Calculations on TaNiCu [P-6m2] with HSE (remark: without LO-TO splitting) yield a maximum zone-center phonon frequency (no LO-TO splitting) of 274 cm-1.
With GGA-PBEsol, we obtain for Ba₂AuAs [R-3m] (remark: without LO-TO splitting) a maximum zone-center phonon frequency (no LO-TO splitting) of 121 cm-1.
Calculations on NaMgSbO₄ [I-4] (20 GPa) with GGA-PBEsol (remark: without LO-TO splitting) yield a maximum zone-center phonon frequency (no LO-TO splitting) of 742 cm-1.
Calculations on Ca2CuO2F2 [I4/mmm] with r²SCAN (remark: without LO-TO splitting) yield a maximum zone-center phonon frequency (no LO-TO splitting) of 692 cm-1.